tetragonal Al1 Cu1 Ni6 (space group P4/mmm, tetragonal) by r2SCAN → highest magnetic moment on any atom 0.62 μ_B, saturation magnetization 0.39 T, unsigned degree of spin polarisation at E$_{F}$ 50 %, energetic preference for ferromagnetism over the lowest-lying alternative ordering 43 meV per magnetic atom
monoclinic Eu1 H1 I2 O1 (space group P2$_{1}$/m, monoclinic) by r2SCAN (remark: the magnetic order is undecided) → highest magnetic moment on any atom 6.29 μ_B, saturation magnetization 0.52 T, unsigned degree of spin polarisation at E$_{F}$ 93 %, energetic preference for ferromagnetism over the lowest-lying alternative ordering 4 meV per magnetic atom
rhombohedral Co15 Ga2 Sm2 (space group R-3m, rhombohedral) by r2SCAN (remark: 4f moments left out) → highest magnetic moment on any atom 1.84 μ_B, saturation magnetization 1.12 T, unsigned degree of spin polarisation at E$_{F}$ 51 %, energetic preference for ferromagnetism over the lowest-lying alternative ordering 127 meV per magnetic atom
orthorhombic Cl1 F4 Rb1 Ru1 (space group Ima2, orthorhombic) by r2SCAN → highest magnetic moment on any atom 1.11 μ_B, saturation magnetization 0.00 T, energetic preference for ferromagnetism over the lowest-lying alternative ordering -3 meV per magnetic atom
tetragonal As1 Cr3 N1 (space group I4/mcm, tetragonal) by PBE → highest magnetic moment on any atom 1.65 μ_B, saturation magnetization 0.13 T, unsigned degree of spin polarisation at E$_{F}$ 3 %
orthorhombic F1 O5 V3 (space group Pmn2$_{1}$, orthorhombic) by r2SCAN+U+rVV10 → highest magnetic moment on any atom 1.38 μ_B, energetic preference for ferromagnetism over the lowest-lying alternative ordering 32 meV per magnetic atom
tetragonal Mn2 Mo1 O6 (space group P4$_{2}$/mnm, tetragonal) by r2SCAN+rVV10 → highest magnetic moment on any atom 3.15 μ_B, saturation magnetization 0.00 T, energetic preference for ferromagnetism over the lowest-lying alternative ordering -26.3 meV per magnetic atom
triclinic Au2 Cu3 Ni2 O8 (space group P-1, triclinic) by r2SCAN+U → highest magnetic moment on any atom 1.72 μ_B, saturation magnetization 0.06 T, energetic preference for ferromagnetism over the lowest-lying alternative ordering 9 meV per magnetic atom
Gd2ZnMnO6 (space group P21/c) by PBE → highest magnetic moment on any atom 6.78 μ_B, saturation magnetization 1.11 T, energetic preference for ferromagnetism over the lowest-lying alternative ordering -8 meV per magnetic atom
trigonal Mn2 O9 Zn7 (space group P31m, trigonal) by r2SCAN+U → highest magnetic moment on any atom 3.98 μ_B, saturation magnetization 0.00 T, energetic preference for ferromagnetism over the lowest-lying alternative ordering -92 meV per magnetic atom
GdNi2B2 (space group C2/c) by r2SCAN (remark: the magnetic order is undecided) → highest magnetic moment on any atom 7.01 μ_B, saturation magnetization 1.38 T, unsigned degree of spin polarisation at E$_{F}$ 2 %, energetic preference for ferromagnetism over the lowest-lying alternative ordering 2 meV per magnetic atom
monoclinic Fe3 O8 Sr3 (space group Cm, monoclinic) by r2SCAN → highest magnetic moment on any atom 3.63 μ_B, saturation magnetization 0.27 T, energetic preference for ferromagnetism over the lowest-lying alternative ordering -224 meV per magnetic atom